Task: estimate the DFT-LDA result for YRu2Cd3 (space group #191).
Answer: electronic DOS in a window of about ±0.2 eV centered on the Fermi energy 1.041 states/eV per atom

Q: What does DFT (PBEsol) give for TiCo4Cu (space group #216)?
A: The mean atomic volume is 11.4 Å3/atom.